Computed values

| Formula | System | Theory | Remark | Result |
|---|---|---|---|---|
| interstitial H near the a-HfO2/a-InGa3Zn2O8 interface | 6.0 Å into the amorphous HfO2 from interface 2, bonded to 1 O at charge +1, bonded to 2 Hf at charge -1 | TASK | one site in one model; a metastable level in HSE06; the same calculation in HSE06 missed its lab check | transition level above valence band of amorphous InGa3Zn2O8 (0/-1) 0.88 eV |
| V_O with 2 N substituting for 2 adjacent O, near the amorphous Al2O3/amorphous InGa3Zn2O8 interface | 0.3 Å into the amorphous InGa3Zn2O8 from interface 1 | HSE06 | one site in one model; one charge is only metastable; this method missed its lab check | transition level above valence band of amorphous InGa3Zn2O8 (0/-1) 3.76 eV; transition level above valence band of amorphous InGa3Zn2O8 (0/-2) 3.48 eV; transition level above valence band of amorphous InGa3Zn2O8 (-1/-2) 3.19 eV |